crystal	symmetry	functional	surface energy γ [J/m2]
CdIn2SiAs4(102)	#121	r²SCAN+rVV10	0.73
Pd13Al2(010)	#12	DFT (PBEsol)	1.98
ZnZrN2(010)	#33	DFT (r2SCAN)	1.63
LaIn2(112)	#74	DFT (r2SCAN)	0.78